formula, symmetry, theory, result
TiNi3P, #129, r2SCAN+rVV10, formation energy from the elements -0.7 eV atom⁻¹
Cs2AgAs, Cmcm, r2SCAN meta-GGA, calculated density 5.04 g/cc; energy relative to competing phases -44 meV/atom; cohesive energy (E_coh) 2.26 eV atom⁻¹